Simulation summary

compound, space group, functional, lattice parameter along the a axis [Å], c [Å], crystal density [g cm⁻³], ⟨d_NN⟩ [Å], minimum interatomic distance [Å]
CuGa2Hf2, "P4/mbm, #127", r2SCAN, 6.367, 4.183, 10.97, 2.567, 2.464